Simulation summary

Calculations on a single gas-phase pair of neutral P and Nb atoms (lowest electronic state found, relative to the separate atoms) with scalar-relativistic ωB97M-V (remark: not checked against measurements) yield a pair interaction energy at an interatomic distance of 1.8 Å of -1.621 eV and a pair interaction energy at an interatomic distance of 2 Å of -3.424 eV.
Calculations on the band of the free N-H stretch of hydrogen-bonded NH2 bonded to Hf and Si (one mode per cell) at the reacting site after the step N-H* + Hf(OMe)4 → N-Hf(OMe)3* + MeOH on β-Si3N4(0001) with 6.0 NH2 and 6.0 NH per nm² (1.5 nm² cell) with rev-vdW-DF2 (remark: the product may have lower forms) yield a mean bond distance of the stretching bonds of 1.026 Å.
Calculations on an O atom (bonded to C, and to Ti of the surface; O-C 1.22 Å, O-surface Ti 2.14 Å; one of 2 alike) of intact adsorbed tricarbonyl(2,3-dimethylbutadiene)ruthenium on clean TiN(100) surface (coverage 0.86 per nm²) with r²SCAN+rVV10 yield a vertical distance above the highest heavy atom of the adsorbate-free surface of 2.1 Å.
Calculations on Zr replacing Hf ($\mathrm{Zr_{Hf}}$) in monoclinic HfO$_{2}$ (neutral, 1e20 defects/cm³, averaged over directions) with PBEsol (partly with r²SCAN force constants) + T-matrix and Boltzmann transport (remark: the same calculation in r2SCAN missed its lab check; the host's anharmonic force constants fit less well than usual) yield a phonon thermal conductivity at room temperature with the defect's mass mismatch but unchanged force constants of 12.7 W/m-K and a κ$_{lat}$ at room temperature with the defect modeled as a pure force-constant perturbation of 13.1 W/m-K.
Calculations on an O atom (neighbours Ga at 1.83 Å (which has 4 O), In at 2.14 Å (6 O), Zn at 2.15 Å (4 O), In at 2.59 Å (5 O)) in InGaZnO$_{4}$ (amorphous, low density, 5.53 g/cm³) (defect-free, quenched sample 7) with LAK ΔSCF on r²SCAN geometries (remark: not checked against measurements; a learned potential made the glass) yield a ΔE$_{B}$(O 1s) with respect to the pristine-film O average of 0.16 eV.
Calculations on an F atom (in HF, which has no bond to the surface; bonded to H; donating an H bond to F) of reacted F2 (split into HF (with H from the slab, with no bond to the surface) and F (on Ru)) on Ru(0001), with a full layer of H in fcc hollows (coverage 0.99 per nm²) with RPBE ΔSCF on r²SCAN+rVV10 geometries (remark: not checked against measurements; other products may be lower) yield a ΔBE(F 1s) relative to F-bonded F in F$_{2}$ gas, after adding the adsorbate-free surface work function Φ of -6.43 eV.
With BEEF-vdW on rescaled rev-vdW-DF2 geometries, we obtain for Hf_Si in δ-Ni$_{2}$Si(100) (Ni termination, depth 0.6 Å) (axes b < a < c) (remark: the same calculation in rev-vdW-DF2 missed its lab check on pure metals; reference state: metastable, as a structure with a displaced host atom lies lower) a seg. energy (ref. like site at depth 3.5 Å, negative favors this site) of 0.00 eV.
With HSE06 on r²SCAN geometries, we obtain for an ordered alloy with Sn on 1 of 8 Si sites in Si in Fd-3m (neutral Si7Sn cell of symmetry P-43m, in tension along [111], other stresses relaxed) (remark: on a coarse k-mesh that may miss the band edges) an E$_{LUMO}$ − E$_{HOMO}$ at the r²SCAN σ$_{max}$ (0 in case of carrier doping by the impurity) of 0.00 eV.
Calculations on the reaction SnH$_{2}$I$_{2}$(g) + e⁻ → SnH$_{2}$I(g) + I⁻(g) with PBE0-D3(BJ)//ωB97X-D3(BJ) (remark: not checked against measurements) yield a thermodynamic threshold (T = 0 K) of -0.31 eV.
Calculations on the gas-phase reaction TaMe5 + H2S → TaMe4(SH) + CH4 with transition-state theory on ωB97M-V//PBE0-D3(BJ) (remark: not checked against measurements; the barrier from the reactants' complex may be much higher) yield a log10 k$_{eff}$ (s⁻¹) per molecule at 100 Pa co-reactant pressure and 200 °C of -1.7, a log10 k$_{eff}$ (s⁻¹) per molecule at 100 Pa co-reactant pressure and 300 °C of -1.0 and a log10 k$_{eff}$ (s⁻¹) per molecule at 100 Pa co-reactant pressure and 400 °C of -0.6.
With r²SCAN ΔSCF, we obtain for a vacancy of Hf next to a vacancy of O in HfSiO4 in I41/amd (charge -2, atom: Hf with 7 O at 1.97 to 2.42 Å, 2.3 Å from the defect) (remark: such values missed their lab check, which had only other elements; the frozen core may make Hf's shifts 10 to 20% too large) a Hf 4f core-level binding energy shift from the defect-free crystal of -0.42 eV, a Hf 4f BE shift due to initial-state effects, relative to the perfect lattice of -0.46 eV and a ΔE$_{B}$(Hf 4f) due to final-state effects (vs. the pristine host) of 0.04 eV.
With ωB97M-V//ωB97X-D3(BJ), we obtain for gaseous SnCl2(PMe3) (name: dichloro(trimethylphosphine)tin) a Sn 5s component of the MO emptied upon vertical ionization of 26 %, a Sn 5p component of the MO emptied upon vertical ionization of 26 %, a Cl 3p component of the MO emptied upon vertical ionization of 26 %, a P 3p component of the MO emptied upon vertical ionization of 12 % and an RMS radius of the orbital vacated by vertical ionization of 2.2 Å.
Calculations on interstitial W in wurtzite GaN in P63mc (in the lowest form on its migration path) with DD-r²SCAN (remark: the supercell may bias an open shell's anisotropy; not checked against measurements) yield a lowest diagonal component of the elastic dipole tensor in its principal axes, for charge state +3 and a Fermi level at the valence band edge (positive if it swells the crystal) of 17.9 eV, an intermediate principal double-force moment of the defect (elastic dipole, positive = expansive), charge +3, Fermi level at the top of the valence band of 31.6 eV and an elastic dipole tensor, max. principal value (q = +3, E$_{F}$ at VBM, > 0 for expansion) of 31.7 eV.
Calculations on V_O in a-In-Zn-O (In:Zn = 5:1) (mean over 7 sites with 3 In around the O site) with HSE (remark: a learned potential made the glass; not checked against measurements; the RPA puts such levels lower in energy; leaves out sites that trap nothing; some of its traps are shallow in r2SCAN, and may ionise in a larger cell) yield a +2/0 defect level depth below the conduction band edge (positive = below E$_{C}$), after any hop to a lower-energy site in each charge state of -0.72 eV and an E$_{C}$ − ε(+2/0), both charge states at one site of -0.09 eV.
Calculations on Ir in Fm$\bar{3}$m, no. 225 (under a constant hydrostatic tension of 2 GPa, in tension along [100], other stresses relaxed, stress and strain counted from the hydrostatic state) with r²SCAN (remark: past the first instability in r2SCAN) yield a length of the most stretched Ir–Ir bond at 12.5% tensile strain of 2.863 Å, a length of the most stretched Ir–Ir bond at 15% tensile strain of 2.893 Å, a length of the most stretched Ir–Ir bond at 17.5% tensile strain of 2.924 Å, a length of the most stretched Ir–Ir bond at 20% tensile strain of 2.956 Å, a length of the most stretched Ir–Ir bond at 22.5% tensile strain of 2.988 Å and a length of the most stretched Ir–Ir bond at 25% tensile strain of 3.022 Å.
Calculations on the reaction C6H5FN* + H* → FC6H4NH2 at a full inhibitor layer of FC6H4NH2 (bound by FC6H4NH2 + OH* → C6H5NF* + H2O; 3.6 per nm²) on amorphous Al$_{2}$O$_{3}$ with 7.2 OH/nm² (1.11 nm² cell) with transition-state theory on HSE06-D3(BJ)//r²SCAN+rVV10 (remark: r2SCAN+rVV10 missed its lab check on layers' densities and losses; one patch of a glass that a learned potential made; the loss may only thin the layer; the slab has a lower form) yield a log10 of the net rate per site in s⁻¹ at 150 °C, for this reaction in the absence of competing ones of 2.6, a log10 of the net rate per site in s⁻¹ at 250 °C, for this reaction in the absence of competing ones of 5.0, a log10 of the net rate per site in s⁻¹ at 350 °C, for this reaction in the absence of competing ones of 6.3 and a log10 of the net rate per site in s⁻¹ at 450 °C, for this reaction in the absence of competing ones of 7.2.
With r²SCAN on HSE06 geometries, we obtain for Cu replacing Ti ($\mathrm{Cu_{Ti}}$) in anatase TiO$_{2}$ (charge -2, spin 1/2, about C2v symmetry, nucleus: O with 2 Ti at 1.85 to 1.92 Å and 1 Cu at 1.98 Å, 1.98 Å from the atom with the most spin, mean of 2 alike) (remark: in a test radical the isotropic part was over 25% off the all-electron value) an isotropic hyperfine interaction with the oxygen-17 nucleus of -40.3 MHz and a ¹⁷O anisotropic HFCC A$_{aniso}$ (A∥ = A$_{iso}$ + 2A_aniso) of -8.35 MHz.
With scalar-relativistic ωB97M-V, we obtain for a single gas-phase pair of neutral B and Mg atoms (lowest electronic state found, relative to the separate atoms) (remark: not checked against measurements) a pair interaction energy at an interatomic distance of 2.2 Å of -0.237 eV.
Calculations on an In atom (with a share of the trapped electrons; neighbours O at 2.08, 2.19 and 2.37 Å; nearest metal Ga at 2.71 Å; 2.96 Å from the defect) at an O vacancy holding one H (charge -1; as H on metal; the missing O was bonded to 1 In and 2 Ga; nearest metals Ga at 1.8 Å, Ga at 2.0 Å, Ga at 2.8 Å, In at 3.0 Å and Zn at 3.3 Å) in amorphous indium gallium zinc oxide with an atomic ratio of In:Ga:Zn = 1:3:2 with r²SCAN (remark: such values missed their lab check, which had only other elements; a learned potential made the glass; metals trap two of the electrons, and in HSE06 such forms are almost never as stable as charge +1; includes a lasting rearrangement of the glass; the sign means little, as η is near 1) yield an indium-115 quadrupolar coupling C_Q of 412 MHz and an EFG asymmetry parameter η of 0.91.
Calculations on the reaction O-H* + Hf(MeCp)2Me(OMe) → O-Hf(MeCp)Me(OMe)* + MeCpH (first ligand exchange) on OH-terminated α-cristobalite SiO$_{2}$(101), 4.9 single SiOH/nm² (1.63 nm² cell) with transition-state theory on r²SCAN+rVV10 (remark: this method missed its lab check on barriers) yield a base-10 logarithm of the rate constant (s⁻¹) at 100 °C, with the adsorbed state as the initial state of -3.1, a base-10 logarithm of the rate constant (s⁻¹) at 200 °C, with the adsorbed state as the initial state of 0.3, a base-10 logarithm of the rate constant (s⁻¹) at 300 °C, with the adsorbed state as the initial state of 2.4 and a base-10 logarithm of the rate constant (s⁻¹) at 400 °C, with the adsorbed state as the initial state of 3.9.
Calculations on the reaction MoCl5 → MoCl4* + Cl* at a full inhibitor layer of acetic acid (bound by AcOH → C2H3O2* + ½ H2; 7.2 per nm²), less one molecule per cell, on bare Pt(111) (1.67 nm² cell, gas at 10 Pa) with transition-state theory on rev-vdW-DF2//r²SCAN+rVV10 (remark: not checked against measurements; each molecule is taken to wait as the bound ion; the adsorbed precursor is ionized, so this holds only at about one per cell; the inhibitors move aside, over an unknown barrier; with estimated vibrations) yield a log k (base 10, k in s⁻¹) for the surface reaction from the adsorbed state at 400 °C of -1.0.
Calculations on wurtzite GaN with Lu on 8.33% of the cation sites (stress-free, one quasi-random Ga44Lu4N48 cell) with r²SCAN+rVV10 (remark: not checked against measurements) yield a longitudinal wave velocity along the c axis at constant electric displacement of 7.33 km s⁻¹.
Calculations on zb-GaN:La with La on 4.17% of cation sites (stress-free, one quasi-random Ga46La2N48 cell) with r²SCAN+rVV10 yield a volume per cation site of 23.29 Å³.
Calculations on an O atom (neighbours Ga at 1.82 Å (which has 4 O), Ga at 1.84 Å (3 O), Zn at 2.03 Å (4 O); 2.61 Å from the defect) at an O vacancy (charge +1; the missing O was bonded to 2 Ga and 1 Zn; nearest metals Zn at 1.5 Å, Ga at 1.8 Å, Ga at 3.0 Å, Ga at 3.1 Å and Ga at 3.3 Å) in amorphous gallium zinc oxide with an atomic Ga:Zn ratio of 1:1 with HSE06 on r²SCAN geometries (remark: a learned potential made the glass; this form is never the stable one in HSE06) yield a s-orbital spin population in the atom's PAW sphere of 0.006 electrons and a n$_{p}$↑ − n$_{p}$↓ within the atomic PAW sphere of 0.066 electrons.